Relaxed structures from a DFT study of a free-standing (-111) film of 6 cation layers cut from monoclinic (P21/c) Hf0.5Zr0.5O2; Hf and Zr in alternate planes, with 2 H2O taken up on each face, doped with 1 Ge for Hf per 44 Å² cell

They can include metastable forms, forms that only their symmetry keeps from distorting, and reference structures, such as a clean host or a free molecule. Many lattices were held, and may come from another functional. Learned potentials proposed many of the starting structures, and made any amorphous part.

A film (1 Ge, 8 H, 11 Hf, 52 O and 12 Zr atoms), relaxed in r2SCAN+rVV10:
84
Lattice="6.7262 0 0 3.2387 6.5365 0 0 0 34.9" pbc="T T F"
H 1.551 0.82 7.019
H 5.019 0.245 7.224
H 3.797 1.229 7.254
O 4.807 1.186 7.312
O 2.206 1.256 7.571
H 8.372 3.507 7.818
O 8.434 4.363 8.274
O 5.532 3.647 8.834
O 0.127 0.118 8.991
Zr 3.606 4.537 9.366
Hf 5.36 1.615 9.476
O 3.406 2.495 9.501
Zr 2.046 0.938 9.643
O 7.24 6.532 9.636
Hf 7.022 4.544 9.957
O 7.312 2.368 10.247
O 5.115 5.48 10.534
O 8.999 4.65 10.851
O 5.145 1.879 11.499
O 2.335 1.19 11.903
O 6.831 4.31 12.082
Zr 7.087 2.088 12.4
O 0.173 0.054 12.593
Hf 5.344 5.723 12.692
O 4.057 4.127 12.923
Zr 8.819 5.039 12.864
Hf 3.846 2.109 13.087
O 7.307 6.454 13.431
O 1.869 3.034 13.633
O 5.778 2.231 13.982
O 5.132 6.08 14.689
O 9.077 5.306 15.065
O 3.603 1.895 15.236
Zr 7.085 6.224 15.582
O 6.902 4.184 15.705
Hf 2.113 3.295 15.824
Zr 5.59 2.626 15.987
O 7.543 1.725 16.094
Hf 3.839 6.242 16.27
O 4.083 4.045 16.577
O 5.36 0.622 16.791
O 5.777 6.36 17.159
O 1.905 3.657 17.821
O 5.845 2.888 18.214
O 3.603 6.023 18.404
Zr 3.859 3.812 18.718
O 3.671 1.78 18.895
Hf 5.606 0.886 19.002
Zr 2.352 0.226 19.163
O 7.542 5.849 19.241
Hf 7.34 3.824 19.405
O 0.846 1.632 19.757
O 5.368 4.747 19.933
O 2.541 3.988 20.288
O 5.406 1.188 21.006
O 2.608 0.47 21.392
O 7.104 3.59 21.531
Zr 7.327 1.391 21.933
Hf 5.629 4.982 22.103
O 3.696 5.896 22.107
O 4.292 3.417 22.311
Zr 2.366 4.337 22.291
Hf 4.1 1.406 22.586
O 7.589 5.71 22.922
O 2.124 2.357 23.14
O 5.992 1.632 23.482
O 5.481 5.144 24.116
O 2.664 4.656 24.59
O 3.795 1.093 24.664
Zr 7.395 5.426 25.119
Hf 2.439 2.519 25.329
O 0.847 0.567 25.386
O 7.292 3.35 25.43
Ge 4.27 5.261 25.408
Zr 5.784 1.705 25.554
O 4.266 3.394 25.91
O 8.463 6.485 26.38
O 5.711 5.487 26.65
H 5.655 6.387 27.034
O 2.295 1.872 27.275
H 7.354 2.122 27.748
O 6.37 2.284 27.718
H 6.272 3.248 27.742
H 2.979 2.172 27.881

A film (1 Ge, 8 H, 11 Hf, 52 O and 12 Zr atoms), relaxed in r2SCAN+rVV10:
84
Lattice="6.7262 0 0 3.2387 6.5365 0 0 0 34.9" pbc="T T F"
H 1.526 0.777 7.022
H 4.995 0.202 7.226
O 4.783 1.142 7.314
H 3.774 1.186 7.255
O 2.181 1.212 7.574
H 8.348 3.463 7.821
O 8.409 4.318 8.277
O 5.507 3.602 8.837
O 0.103 0.073 8.992
Zr 3.582 4.492 9.369
Hf 5.335 1.57 9.479
O 3.382 2.45 9.504
Zr 2.021 0.893 9.645
O 7.215 6.487 9.637
Hf 6.998 4.498 9.96
O 7.287 2.322 10.251
O 5.091 5.435 10.538
O 8.974 4.606 10.855
O 5.12 1.832 11.504
O 2.311 1.144 11.907
O 6.807 4.263 12.085
Zr 7.062 2.041 12.405
O 0.148 0.007 12.596
Hf 5.319 5.676 12.695
O 4.033 4.08 12.927
Zr 8.794 4.992 12.869
Hf 3.821 2.062 13.092
O 7.282 6.407 13.435
O 1.845 2.986 13.639
O 5.753 2.182 13.988
O 5.107 6.036 14.694
O 9.053 5.26 15.071
O 3.578 1.848 15.243
Zr 7.061 6.177 15.587
O 6.877 4.136 15.703
Hf 2.088 3.248 15.834
Zr 5.565 2.582 15.994
O 7.52 1.678 16.11
Hf 3.817 6.193 16.277
O 4.056 3.998 16.585
O 5.336 0.575 16.796
O 5.754 6.299 17.166
O 1.874 3.628 17.83
O 5.821 2.848 18.223
O 3.579 5.98 18.416
Zr 3.833 3.767 18.732
O 3.641 1.731 18.875
Hf 5.577 0.845 18.997
Zr 2.331 0.176 19.17
O 7.522 5.806 19.254
Hf 7.317 3.786 19.421
O 0.817 1.591 19.763
O 5.344 4.701 19.947
O 2.518 3.909 20.305
O 5.361 1.173 20.999
O 2.594 0.413 21.392
O 7.088 3.585 21.571
Zr 7.279 1.334 21.908
Hf 5.599 4.96 22.135
O 3.65 5.85 22.102
O 4.278 3.388 22.314
Zr 2.348 4.28 22.324
Hf 4.078 1.391 22.609
O 7.625 5.732 22.987
O 2.077 2.244 23.11
O 5.966 1.579 23.47
O 5.434 5.274 24.127
O 2.697 4.282 24.537
O 3.773 1.339 24.748
Ge 2.153 2.36 25.066
Zr 7.413 5.397 25.076
O 7.25 3.381 25.156
O 1.044 0.937 25.341
Zr 5.784 1.899 25.536
Hf 4.136 5.386 25.63
O 8.92 6.339 26.065
O 4.739 3.535 26.257
O 6.018 5.827 26.674
H 2.834 0.223 26.941
O 2.463 2.508 26.863
H 3.358 2.92 26.947
H 7.649 2.333 27.561
O 6.669 2.191 27.66
H 6.293 3.055 27.878

A film (1 Ge, 8 H, 11 Hf, 52 O and 12 Zr atoms), relaxed in r2SCAN+rVV10:
84
Lattice="6.7262 0 0 3.2387 6.5365 0 0 0 35" pbc="T T F"
H 1.564 0.792 6.978
H 5.032 0.215 7.182
H 3.812 1.2 7.212
O 4.822 1.156 7.27
O 2.22 1.227 7.53
H 8.388 3.475 7.775
O 8.449 4.331 8.23
O 5.546 3.614 8.793
O 0.142 0.085 8.949
Zr 3.621 4.504 9.324
Hf 5.375 1.583 9.434
O 3.421 2.462 9.46
Zr 2.061 0.905 9.602
O 7.255 6.499 9.593
Hf 7.037 4.511 9.915
O 7.327 2.335 10.205
O 5.13 5.447 10.493
O 2.287 4.617 10.81
O 5.16 1.845 11.458
O 2.35 1.157 11.862
O 6.846 4.276 12.04
Zr 7.102 2.055 12.359
O 0.188 0.02 12.549
Hf 5.359 5.689 12.65
Zr 8.834 5.006 12.824
O 4.073 4.093 12.884
Hf 3.86 2.076 13.046
O 7.322 6.421 13.389
O 1.885 3 13.592
O 5.793 2.195 13.941
O 5.147 6.05 14.647
O 9.093 5.274 15.025
O 3.618 1.863 15.195
Zr 7.101 6.192 15.54
O 6.917 4.151 15.658
Hf 2.128 3.263 15.785
Zr 5.606 2.596 15.945
O 7.56 1.693 16.059
Hf 3.857 6.209 16.229
O 4.097 4.013 16.536
O 5.376 0.59 16.747
O 5.793 6.32 17.118
O 1.917 3.634 17.78
O 5.861 2.86 18.173
O 3.62 5.993 18.367
Zr 3.876 3.781 18.679
O 3.683 1.747 18.839
Hf 5.618 0.857 18.948
Zr 2.372 0.192 19.125
O 7.56 5.817 19.193
Hf 7.357 3.797 19.368
O 0.858 1.604 19.716
O 5.384 4.713 19.896
O 2.557 3.941 20.248
O 5.405 1.159 20.95
O 2.639 0.412 21.351
O 7.131 3.595 21.515
Zr 7.316 1.339 21.871
Hf 5.643 4.964 22.078
O 3.697 5.854 22.087
O 4.318 3.391 22.227
Zr 2.395 4.283 22.261
Hf 4.139 1.405 22.568
O 2.127 2.262 23.045
O 7.658 5.73 22.953
O 6.01 1.585 23.414
O 5.465 5.196 24.088
O 2.753 4.248 24.503
O 3.829 1.401 24.717
Ge 2.209 2.384 24.992
Zr 7.432 5.374 25.017
O 7.273 3.382 25.116
O 1.097 0.933 25.173
Zr 5.863 1.869 25.568
Hf 4.155 5.471 25.553
O 8.968 6.315 25.95
O 4.717 3.584 26.349
O 6.032 5.864 26.582
O 2.517 2.465 26.798
H 3.908 3.186 26.781
H 2.863 0.255 26.867
H 1.631 2.346 27.231
O 6.663 1.929 27.468
H 6.299 2.626 28.022

A film (1 Ge, 8 H, 11 Hf, 52 O and 12 Zr atoms), relaxed in r2SCAN+rVV10:
84
Lattice="6.7262 0 0 3.2387 6.5365 0 0 0 35.1" pbc="T T F"
H 1.521 0.844 7.023
H 4.988 0.25 7.219
H 3.773 1.242 7.255
O 4.782 1.192 7.312
O 2.178 1.277 7.576
H 8.358 3.489 7.825
O 8.414 4.349 8.274
O 5.51 3.638 8.838
O 0.107 0.113 8.989
Zr 3.584 4.53 9.367
Hf 5.339 1.608 9.479
O 3.386 2.489 9.515
Zr 2.024 0.931 9.646
O 7.215 6.524 9.624
Hf 7 4.537 9.957
O 7.29 2.36 10.253
O 5.093 5.474 10.536
O 8.974 4.654 10.851
O 5.125 1.856 11.505
O 2.314 1.177 11.908
O 6.81 4.3 12.083
Zr 7.065 2.077 12.405
O 0.153 0.044 12.61
Hf 5.322 5.71 12.696
O 4.032 4.113 12.91
Zr 8.798 5.025 12.867
Hf 3.824 2.098 13.092
O 7.288 6.44 13.439
O 1.848 3.022 13.637
O 5.754 2.235 13.985
O 5.114 6.042 14.698
O 9.058 5.283 15.074
O 3.583 1.878 15.24
Zr 7.067 6.204 15.586
O 6.885 4.167 15.74
Hf 2.093 3.274 15.836
Zr 5.572 2.603 15.996
O 7.519 1.7 16.078
Hf 3.818 6.221 16.279
O 4.066 4.022 16.595
O 5.338 0.602 16.801
O 5.754 6.362 17.16
O 1.891 3.594 17.837
O 5.83 2.85 18.234
O 3.585 5.999 18.412
Zr 3.842 3.78 18.734
Hf 5.585 0.855 19.029
O 3.661 1.751 18.96
Zr 2.341 0.179 19.165
O 7.521 5.813 19.207
Hf 7.32 3.802 19.421
O 0.84 1.595 19.778
O 5.347 4.718 19.949
O 2.523 3.997 20.289
O 5.408 1.096 21.051
O 2.6 0.389 21.397
O 7.08 3.559 21.535
Zr 7.352 1.341 21.902
Hf 5.604 4.925 22.17
O 3.699 5.867 22.237
O 4.291 3.359 22.28
Zr 2.36 4.261 22.308
Hf 4.04 1.366 22.611
O 7.592 5.656 22.946
O 2.112 2.307 23.041
O 5.986 1.671 23.516
O 5.467 5.041 24.21
O 2.68 4.435 24.53
O 3.648 0.967 24.597
Zr 7.408 5.461 25.048
O 1.155 0.939 25.316
Ge 6.258 1.798 25.259
Zr 2.58 2.467 25.547
O 7.321 3.313 25.548
Hf 4.086 5.507 25.629
O 5.719 0.114 25.919
O 4.829 2.774 25.959
O 5.956 5.599 26.679
H 5.112 3.22 26.77
O 3.203 4.268 27.083
H 5.994 6.483 27.145
O 2.584 1.59 27.406
H 2.552 4.611 27.7
H 3.105 2.037 28.077

A film (1 Ge, 8 H, 11 Hf, 52 O and 12 Zr atoms), relaxed in r2SCAN+rVV10:
84
Lattice="6.7262 0 0 3.2387 6.5365 0 0 0 35" pbc="T T F"
H 1.554 0.783 6.984
H 5.024 0.217 7.195
H 3.799 1.197 7.219
O 4.809 1.158 7.278
O 2.209 1.22 7.535
H 8.366 3.493 7.776
O 8.431 4.346 8.235
O 5.53 3.625 8.799
O 0.124 0.097 8.956
Zr 3.604 4.516 9.33
Hf 5.358 1.594 9.442
O 3.403 2.473 9.464
Zr 2.044 0.916 9.608
O 7.238 6.511 9.603
Hf 7.019 4.523 9.922
O 7.311 2.347 10.213
O 5.112 5.458 10.499
O 8.996 4.631 10.815
O 5.144 1.854 11.466
O 2.334 1.167 11.87
O 6.83 4.289 12.047
Zr 7.085 2.066 12.366
O 0.172 0.033 12.565
Hf 5.342 5.7 12.658
Zr 8.818 5.015 12.829
O 4.053 4.104 12.88
Hf 3.844 2.088 13.053
O 7.308 6.431 13.399
O 1.867 3.011 13.599
O 5.775 2.219 13.948
O 5.134 6.04 14.658
O 9.078 5.277 15.035
O 3.604 1.87 15.202
Zr 7.088 6.198 15.547
O 6.905 4.16 15.697
Hf 2.114 3.267 15.796
O 7.54 1.694 16.043
Zr 5.592 2.596 15.957
Hf 3.838 6.216 16.24
O 4.087 4.017 16.554
O 5.359 0.596 16.762
O 5.775 6.354 17.12
O 1.912 3.592 17.796
O 5.85 2.845 18.194
O 3.606 5.995 18.372
Zr 3.863 3.776 18.693
O 3.682 1.747 18.918
Hf 5.606 0.85 18.99
Zr 2.362 0.175 19.125
O 7.541 5.809 19.169
Hf 7.341 3.797 19.38
O 0.861 1.591 19.738
O 5.368 4.714 19.909
O 2.543 3.993 20.248
O 5.431 1.09 21.01
O 2.618 0.387 21.357
O 7.102 3.553 21.494
Zr 7.372 1.336 21.864
Hf 5.627 4.921 22.125
O 4.311 3.355 22.236
O 3.722 5.862 22.205
Zr 2.38 4.257 22.267
Hf 4.06 1.361 22.571
O 7.616 5.655 22.899
O 2.13 2.305 23.01
O 6.003 1.671 23.474
O 5.502 5.025 24.166
O 2.688 4.414 24.487
O 3.661 0.958 24.55
Zr 7.434 5.459 25.007
Ge 6.277 1.796 25.216
O 1.179 0.931 25.258
Hf 2.589 2.456 25.487
O 7.344 3.295 25.52
Zr 4.116 5.488 25.593
O 5.733 0.122 25.884
O 4.82 2.79 25.88
O 6.009 5.597 26.644
H 5.052 3.153 26.747
O 3.165 4.22 27.027
H 6.036 6.498 27.088
O 2.608 1.573 27.329
H 2.491 4.545 27.629
H 3.096 2.032 28.016

A film (1 Ge, 8 H, 11 Hf, 52 O and 12 Zr atoms), relaxed in r2SCAN+rVV10:
84
Lattice="6.7262 0 0 3.2387 6.5365 0 0 0 34.9" pbc="T T F"
H 1.527 0.805 7.019
H 4.995 0.226 7.226
H 3.774 1.212 7.253
O 4.784 1.168 7.31
O 2.181 1.24 7.571
H 8.348 3.486 7.819
O 8.409 4.341 8.275
O 5.507 3.627 8.834
O 0.103 0.099 8.989
Zr 3.581 4.517 9.367
Hf 5.335 1.595 9.477
O 3.381 2.475 9.505
Zr 2.021 0.918 9.643
O 7.214 6.512 9.631
Hf 6.997 4.524 9.958
O 7.287 2.348 10.249
O 5.09 5.46 10.536
O 8.973 4.636 10.852
O 5.121 1.851 11.501
O 2.311 1.166 11.906
O 6.807 4.289 12.083
Zr 7.062 2.066 12.402
O 0.149 0.033 12.604
Hf 5.319 5.7 12.695
O 4.031 4.104 12.917
Zr 8.795 5.016 12.868
Hf 3.82 2.087 13.09
O 7.283 6.431 13.439
O 1.844 3.011 13.634
O 5.751 2.218 13.982
O 5.11 6.043 14.698
O 9.056 5.277 15.073
O 3.58 1.872 15.24
Zr 7.062 6.198 15.59
O 6.877 4.16 15.719
Hf 2.087 3.27 15.833
Zr 5.569 2.599 15.988
O 7.516 1.695 16.078
Hf 3.821 6.217 16.279
O 4.059 4.015 16.597
O 5.339 0.597 16.792
O 5.752 6.348 17.168
O 1.87 3.607 17.827
O 5.832 2.84 18.229
O 3.593 6.011 18.424
Zr 3.816 3.76 18.726
Hf 5.595 0.853 19.001
O 3.656 1.739 18.96
Zr 2.347 0.169 19.19
O 7.52 5.811 19.175
Hf 7.298 3.816 19.436
O 0.897 1.633 19.836
O 5.312 4.683 19.956
O 2.483 3.943 20.268
O 5.45 1.132 20.99
O 2.701 0.179 21.439
O 7.006 3.82 21.611
Zr 0.652 1.294 21.936
Ge 5.437 4.852 21.999
O 3.768 5.809 22.031
O 4.332 3.394 22.215
Zr 2.345 4.302 22.269
Hf 4.146 1.326 22.556
O 2.204 2.263 22.967
O 7.965 5.876 23.004
O 6.072 1.714 23.425
O 5.587 5.185 23.851
O 2.712 4.388 24.401
O 3.944 1.103 24.695
Zr 7.541 5.427 24.958
O 1.176 0.913 25.228
Hf 2.518 2.481 25.306
O 7.338 3.432 25.413
Hf 4.243 5.409 25.377
Zr 5.928 1.84 25.46
O 4.432 3.346 25.957
O 9.076 6.307 26.029
O 6 5.655 26.549
H 2.761 0.009 26.952
O 2.411 1.971 27.313
O 6.517 2.14 27.688
H 7.518 2.052 27.714
H 6.351 3.086 27.808
H 3.07 2.379 27.881

A film (1 Ge, 8 H, 11 Hf, 52 O and 12 Zr atoms), relaxed in r2SCAN+rVV10:
84
Lattice="6.7262 0 0 3.2387 6.5365 0 0 0 34.8" pbc="T T F"
H 1.501 0.894 7.023
H 4.967 0.286 7.215
O 4.765 1.229 7.307
H 3.757 1.283 7.252
O 2.157 1.326 7.576
H 8.344 3.513 7.823
O 8.398 4.374 8.271
O 5.493 3.667 8.832
O 0.09 0.145 8.983
Zr 3.568 4.562 9.362
Hf 5.322 1.638 9.478
O 3.371 2.522 9.522
O 3.957 0.019 9.612
Zr 2.007 0.965 9.643
Hf 6.984 4.568 9.951
O 7.273 2.392 10.253
O 5.076 5.506 10.528
O 8.955 4.696 10.843
O 5.111 1.875 11.505
O 2.297 1.206 11.907
O 6.795 4.329 12.077
Zr 7.046 2.106 12.407
O 0.138 0.075 12.625
Hf 5.307 5.739 12.686
O 4.012 4.14 12.881
Zr 8.784 5.048 12.861
Hf 3.807 2.131 13.091
O 7.275 6.469 13.435
O 1.83 3.051 13.642
O 5.735 2.288 13.985
O 5.105 6.031 14.689
O 9.044 5.294 15.07
O 3.564 1.906 15.232
Zr 7.056 6.226 15.569
O 6.882 4.196 15.79
Hf 2.08 3.292 15.857
Zr 5.55 2.636 16.003
O 7.499 1.722 16.068
Hf 3.801 6.237 16.262
O 4.045 4.037 16.617
O 5.32 0.63 16.776
O 5.735 6.428 17.126
O 1.904 3.571 17.884
O 5.797 2.867 18.238
O 3.558 5.99 18.371
Zr 3.804 3.795 18.785
Hf 5.585 0.852 18.986
O 3.659 1.775 18.992
Zr 2.333 0.206 19.114
O 7.508 5.816 19.157
Hf 7.291 3.806 19.429
O 0.845 1.571 19.715
O 5.323 4.785 19.882
O 2.452 4.022 20.462
O 5.411 1.065 20.985
O 2.629 0.428 21.411
O 6.833 3.381 21.381
Zr 7.371 1.382 21.864
Zr 5.695 4.923 22.054
O 3.694 5.842 22.123
O 4.262 3.424 22.266
Ge 2.605 4.362 22.308
Hf 4.129 1.429 22.482
O 7.765 5.417 22.746
O 2.138 2.485 22.952
O 6.019 1.673 23.413
O 5.567 5.216 24.068
O 2.738 4.496 24.325
O 3.883 1.029 24.554
Zr 7.521 5.379 24.913
O 1.137 0.918 25.207
Hf 2.497 2.491 25.193
Zr 5.893 1.817 25.432
O 7.34 3.427 25.391
Hf 4.208 5.443 25.504
O 4.385 3.298 25.899
O 9.004 6.321 26.049
O 6.005 5.635 26.624
H 6.051 6.525 27.026
O 2.399 1.964 27.223
H 7.54 2.069 27.635
O 6.534 2.16 27.64
H 3.063 2.384 27.777
H 6.38 3.107 27.762

A film (1 Ge, 8 H, 11 Hf, 52 O and 12 Zr atoms), relaxed in r2SCAN+rVV10:
84
Lattice="6.7262 0 0 3.2387 6.5365 0 0 0 35.2" pbc="T T F"
H 1.529 0.808 6.998
H 4.998 0.23 7.201
H 3.778 1.216 7.23
O 4.788 1.171 7.288
O 2.185 1.243 7.549
H 8.354 3.488 7.796
O 8.414 4.344 8.25
O 5.511 3.628 8.812
O 0.107 0.101 8.967
Zr 3.586 4.519 9.344
Hf 5.34 1.597 9.454
O 3.386 2.477 9.481
Zr 2.026 0.919 9.62
O 7.219 6.513 9.608
Hf 7.002 4.526 9.934
O 7.292 2.349 10.226
O 5.095 5.462 10.513
O 8.978 4.637 10.829
O 5.126 1.854 11.478
O 2.316 1.168 11.883
O 6.812 4.291 12.06
Zr 7.068 2.068 12.378
O 0.155 0.034 12.578
Hf 5.325 5.702 12.672
Zr 8.8 5.018 12.845
O 4.037 4.106 12.897
Hf 3.825 2.089 13.067
O 7.288 6.433 13.415
O 1.85 3.013 13.611
O 5.757 2.216 13.959
O 5.114 6.049 14.674
O 9.061 5.281 15.049
O 3.585 1.873 15.217
Zr 7.068 6.2 15.566
O 6.882 4.162 15.69
Hf 2.092 3.272 15.809
Zr 5.575 2.602 15.965
O 7.524 1.698 16.062
Hf 3.826 6.219 16.256
O 4.064 4.018 16.57
O 5.345 0.6 16.769
O 5.758 6.341 17.146
O 1.874 3.622 17.802
O 5.837 2.849 18.204
O 3.598 6.014 18.401
Zr 3.822 3.766 18.699
O 3.66 1.743 18.916
Hf 5.599 0.86 18.979
Zr 2.353 0.176 19.164
O 7.529 5.818 19.163
Hf 7.304 3.821 19.411
O 0.899 1.638 19.801
O 5.318 4.687 19.934
O 2.491 3.931 20.246
O 5.448 1.167 20.965
O 2.707 0.196 21.406
O 7.012 3.826 21.588
Zr 0.659 1.305 21.904
Ge 5.441 4.87 21.963
O 3.766 5.816 21.976
O 4.347 3.406 22.21
Zr 2.354 4.302 22.243
Hf 4.148 1.341 22.541
O 2.207 2.267 22.938
O 7.972 5.887 22.964
O 6.091 1.682 23.414
O 5.582 5.244 23.806
O 2.731 4.393 24.379
O 3.945 1.125 24.695
Zr 7.557 5.45 24.907
O 1.225 0.935 25.303
Hf 2.532 2.522 25.34
O 7.325 3.444 25.336
Hf 4.254 5.437 25.346
Zr 5.947 1.85 25.445
O 4.47 3.356 25.952
O 9.09 6.31 25.974
O 6.013 5.566 26.515
H 6.154 4.711 26.941
O 2.245 2.546 27.368
O 6.532 2.006 27.688
H 7.539 2.214 27.725
H 2.983 2.686 27.962
H 6.081 2.681 28.202

A film (1 Ge, 8 H, 11 Hf, 52 O and 12 Zr atoms), relaxed in r2SCAN+rVV10:
84
Lattice="6.7262 0 0 3.2387 6.5365 0 0 0 34.8" pbc="T T F"
H 1.442 0.93 6.995
H 4.908 0.306 7.178
H 3.707 1.31 7.222
O 4.714 1.249 7.276
O 2.099 1.359 7.55
H 8.304 3.502 7.811
O 8.353 4.367 8.254
O 5.446 3.665 8.816
O 6.77 0.15 8.957
Zr 3.519 4.564 9.346
Hf 5.272 1.639 9.457
O 3.321 2.528 9.511
O 3.903 0.019 9.561
Zr 1.961 0.967 9.613
Hf 6.94 4.573 9.928
O 7.227 2.391 10.243
O 5.032 5.512 10.498
O 8.904 4.723 10.824
O 5.056 1.847 11.48
O 2.258 1.183 11.887
O 6.758 4.345 12.061
Zr 6.98 2.082 12.379
O 0.102 0.066 12.675
Hf 5.277 5.733 12.658
O 3.963 4.131 12.789
Zr 8.752 5.026 12.858
Hf 3.737 2.148 13.084
O 7.299 6.496 13.477
O 1.753 3.017 13.613
O 5.647 2.289 13.934
O 5.139 5.987 14.647
O 9.104 5.056 15.101
O 3.443 2.148 15.269
Zr 7.073 6.151 15.565
Ge 1.883 3.181 15.705
O 6.944 4.128 15.671
O 7.508 1.717 15.908
Zr 5.522 2.638 15.938
Hf 3.827 6.188 16.2
O 5.359 0.604 16.634
O 4.395 4.198 16.638
O 5.775 6.502 17.055
O 2.008 3.533 17.552
O 5.915 2.774 18.137
O 3.622 6.011 18.325
Zr 3.93 3.758 18.585
Hf 5.639 0.833 18.929
O 3.729 1.74 18.87
O 7.575 5.78 19.007
Zr 2.39 0.188 19.06
Hf 7.411 3.768 19.234
O 0.907 1.593 19.679
O 5.441 4.695 19.8
O 2.564 3.981 20.113
O 5.458 1.079 20.922
O 2.672 0.389 21.279
O 7.163 3.543 21.401
Zr 0.673 1.324 21.807
Hf 5.675 4.923 21.994
O 3.74 5.831 21.984
O 4.348 3.347 22.158
Zr 2.414 4.254 22.151
Hf 4.155 1.341 22.489
O 7.641 5.665 22.803
O 2.202 2.253 22.988
O 6.063 1.609 23.374
O 5.484 5.198 24.012
O 2.65 4.456 24.339
O 3.915 1.054 24.618
Zr 7.458 5.394 24.935
Hf 2.47 2.468 25.219
O 1.113 0.896 25.277
O 7.282 3.409 25.332
Zr 5.878 1.796 25.422
Hf 4.152 5.4 25.482
O 4.353 3.304 25.908
O 8.97 6.293 26.052
O 5.968 5.609 26.607
H 6.001 6.494 27.019
O 2.351 2.007 27.255
H 7.483 2.097 27.642
O 6.476 2.175 27.626
H 6.3 3.12 27.736
H 3.014 2.434 27.805

A film (1 Ge, 8 H, 11 Hf, 52 O and 12 Zr atoms), relaxed in r2SCAN+rVV10:
84
Lattice="6.7262 0 0 3.2387 6.5365 0 0 0 34.8" pbc="T T F"
H 1.481 0.921 6.995
H 4.934 0.294 7.17
H 3.731 1.298 7.224
O 4.74 1.237 7.272
O 2.135 1.35 7.553
H 8.339 3.484 7.819
O 8.385 4.351 8.259
O 5.472 3.656 8.815
O 0.078 0.134 8.954
Hf 5.306 1.625 9.445
Zr 3.548 4.551 9.352
O 3.354 2.512 9.523
O 3.932 0.004 9.557
Zr 1.994 0.947 9.617
Hf 6.964 4.56 9.931
O 7.259 2.38 10.227
O 5.058 5.496 10.518
O 8.932 4.712 10.829
O 5.1 1.817 11.472
O 2.281 1.172 11.881
O 6.772 4.315 12.051
Zr 7.037 2.085 12.362
O 0.135 0.063 12.658
Hf 5.291 5.712 12.695
O 3.989 4.119 12.858
Zr 8.758 5.044 12.854
Hf 3.786 2.101 13.05
O 7.25 6.44 13.444
O 1.809 3.037 13.59
O 5.713 2.307 13.921
O 5.117 5.968 14.726
O 9.01 5.271 15.066
O 3.54 1.854 15.17
Zr 7.012 6.199 15.621
Hf 2.077 3.248 15.788
O 6.874 4.174 15.806
Zr 5.552 2.599 15.913
O 7.484 1.678 15.966
Hf 3.774 6.211 16.265
O 4.066 3.971 16.518
O 5.296 0.655 16.714
O 5.667 6.418 17.301
O 1.904 3.464 17.783
O 5.845 2.833 18.241
O 3.308 5.781 18.213
Zr 3.872 3.78 18.652
Zr 5.669 0.792 18.918
O 3.677 1.698 18.935
Ge 2.578 0.238 19.148
O 7.481 5.823 19.138
Hf 7.355 3.821 19.288
O 1.022 1.288 19.583
O 5.335 4.924 19.777
O 2.533 3.978 20.191
O 5.524 1.091 20.926
O 2.732 0.403 21.25
O 7.105 3.484 21.363
Zr 0.725 1.273 21.773
Hf 5.68 4.935 21.988
O 4.373 3.343 22.127
O 3.763 5.822 22.072
Zr 2.424 4.232 22.189
Hf 4.206 1.344 22.479
O 7.653 5.633 22.792
O 2.225 2.239 22.982
O 6.104 1.592 23.37
O 5.514 5.176 24.017
O 2.674 4.433 24.359
O 3.944 1.039 24.603
Zr 7.481 5.376 24.941
Hf 2.5 2.444 25.227
O 1.145 0.875 25.281
O 7.312 3.391 25.338
Zr 5.911 1.779 25.409
Hf 4.18 5.382 25.486
O 4.384 3.284 25.908
O 8.996 6.279 26.048
O 5.997 5.594 26.61
H 6.029 6.479 27.022
O 2.391 1.976 27.258
O 6.504 2.149 27.625
H 7.508 2.068 27.646
H 6.332 3.094 27.736
H 3.058 2.401 27.805

A film (1 Ge, 8 H, 11 Hf, 52 O and 12 Zr atoms), relaxed in r2SCAN+rVV10:
84
Lattice="6.7262 0 0 3.2387 6.5365 0 0 0 34.8" pbc="T T F"
H 1.49 0.867 7.008
H 4.955 0.267 7.203
H 3.742 1.26 7.24
O 4.751 1.209 7.295
O 2.147 1.299 7.562
H 8.326 3.503 7.81
O 8.383 4.363 8.261
O 5.479 3.652 8.821
O 0.076 0.13 8.971
Zr 3.553 4.547 9.351
Hf 5.308 1.623 9.464
O 3.355 2.507 9.507
O 3.944 0.004 9.603
Zr 1.994 0.947 9.631
Hf 6.968 4.554 9.941
O 7.26 2.377 10.241
O 5.061 5.49 10.518
O 8.941 4.68 10.832
O 5.097 1.86 11.491
O 2.286 1.187 11.895
O 6.78 4.318 12.067
Zr 7.036 2.091 12.39
O 0.123 0.062 12.607
Hf 5.291 5.725 12.685
Zr 8.771 5.04 12.849
O 3.999 4.125 12.874
Hf 3.798 2.113 13.076
O 7.259 6.451 13.439
O 1.82 3.038 13.613
O 5.722 2.272 13.97
O 5.077 6.03 14.685
O 9.04 5.272 15.063
O 3.566 1.904 15.23
Zr 7.018 6.194 15.575
Hf 2.081 3.28 15.809
O 6.868 4.169 15.795
O 7.491 1.703 15.988
Zr 5.56 2.588 15.993
Hf 3.772 6.253 16.284
O 4.114 4.061 16.64
O 5.283 0.584 16.778
O 5.687 6.375 17.131
O 1.944 3.56 17.796
O 5.91 2.62 18.276
O 3.485 6.267 18.459
Zr 3.889 3.718 18.722
O 3.749 1.7 18.848
Ge 5.415 0.76 18.901
Zr 2.325 0.217 19.129
O 7.555 5.831 19.09
Hf 7.367 3.756 19.358
O 1.198 1.773 19.836
O 5.409 4.712 19.802
O 2.585 4.078 20.199
O 5.538 1.107 20.748
O 2.724 0.347 21.312
O 7.166 3.588 21.49
Zr 0.727 1.336 21.792
O 4.378 3.357 22.137
Hf 5.692 4.941 22.065
O 3.773 5.858 22.06
Zr 2.439 4.283 22.208
Hf 4.215 1.349 22.429
O 7.69 5.701 22.847
O 2.263 2.258 22.978
O 6.081 1.632 23.328
O 5.526 5.181 24.063
O 2.693 4.462 24.381
O 3.962 1.074 24.596
Zr 7.498 5.415 24.964
O 1.144 0.9 25.246
Hf 2.517 2.465 25.211
O 7.323 3.416 25.326
Zr 5.915 1.815 25.394
Hf 4.185 5.413 25.521
O 4.394 3.307 25.928
O 9.008 6.32 26.068
O 6.004 5.64 26.632
H 6.033 6.529 27.039
O 2.393 1.976 27.243
H 7.515 2.087 27.629
O 6.511 2.171 27.609
H 6.338 3.115 27.726
H 3.062 2.397 27.792
